Calculated properties

According to optB88-vdW//rev-vdW-DF2, the reaction Si2H6* → 2 SiH3* on Si-terminated IrSi(011) (axes b < a < c) precovered with 7.6 Si per nm² (1.57 nm² cell) (remark: the same calculation in rev-vdW-DF2 missed its lab check on clean surfaces' barriers) has an activation barrier from the adsorbed reactant of 0.81 eV, a reverse activation barrier from the separately adsorbed products of 1.87 eV and an energy of the transition state relative to the gas-phase reactant of 0.30 eV.

According to r2SCAN, an O atom (neighbours Ga at 1.88 Å (which has 4 O), Ga at 2.04 Å (4 O), Ga at 2.04 Å (4 O), In at 2.19 Å (6 O); 2.34 Å from the defect) at interstitial H (charge -1; as H on metal; nearest metals Ga at 1.6 Å, Ga at 1.9 Å, Ga at 2.6 Å, Ga at 2.9 Å and Ga at 3.0 Å) in non-crystalline In-Ga oxide of metal composition In:Ga = 1:5 (remark: such values missed their lab check; a learned potential made the glass; usually not the lowest form at this charge; the sign means little, as η is near 1) has a quadrupole coupling C_Q of ¹⁷O of -2.29 MHz and a field-gradient asymmetry η of 0.93.

According to PBEsol, antipolar orthorhombic (Pbca) HfO$_2$ co-doped with 9.38 cat.% La and 9.38 cat.% V (stress-free, one quasi-random Hf26La3V3O64 cell) (remark: not checked against measurements) has a shortest edge of the pseudocubic cell of 5.025 Å, a middle edge of the pseudocubic cell of 5.084 Å and a longest edge of the pseudocubic cell of 5.240 Å.

According to r2SCAN, an O atom (bonded to 3 Ga; 2.76 Å from the defect) at an O vacancy (charge 0; the missing O was bonded to 3 Ga; nearest metals Ga at 1.6 Å, Ga at 1.7 Å, Ga at 2.1 Å, Zn at 2.8 Å and Ga at 3.0 Å) in non-crystalline Ga-Zn oxide of metal composition Ga:Zn = 5:1 (remark: not checked against measurements; a learned potential made the glass; with the core hole its sign may differ) has an initial-state O 1s binding-energy shift (relative to its element's mean in the defect-free film) of 0.00 eV and an initial-state O 1s binding-energy shift (relative to the same atom without the defect) of -0.21 eV.

According to HSE06 on r²SCAN geometries, BAs (F-43m) at 6.25% Ge occupancy of the B site (2.3×10²¹ Ge atoms per cm³) (periodic array of neutral dopants, at the undoped r2SCAN lattice, no spin-orbit coupling) (remark: not checked against measurements) has a Fermi level above the conduction band edge (undoped host with as many electrons in jellium) of 0.459 eV.

At the r²SCAN+rVV10 level, polar orthorhombic (Pca21) HfO2 with Er on 6.25% of the cation sites and compensating vacancies on 1.56% of the O sites ((001) film at +2% biaxial strain, one quasi-random Hf30Er2O63 cell, uniform polarization reversal through the tetragonal structure) (remark: the tetragonal structure is no minimum here, so the path may pass by others) shows a mean travel of the anions relative to the cations of 0.499 Å and an effective charge of an anion over its travel of -1.86 e.

At the PW6B95-D3(BJ)//ωB97X-D3(BJ) level, the gas-phase protolysis Ni(CH2CHCH2)Cp + CH3CH2OH → Ni(CH3CH2O)Cp + CH3CHCH2 (remark: the same calculation in ωB97M-V missed its lab check on transition metals' reaction enthalpies) shows a reaction enthalpy at 298 K of 7.1 kJ/mol.

At the LAK on r²SCAN geometries level, an O atom (bonded to 2 In and 2 Zn at 2.11 to 2.21 Å) in amorphous In-Ga-Zn oxide (In:Ga:Zn = 5:1:3) (defect-free, quenched sample 5) (remark: such values missed their lab check; a learned potential made the glass) shows a quadrupole coupling C_Q of ¹⁷O of 3.65 MHz.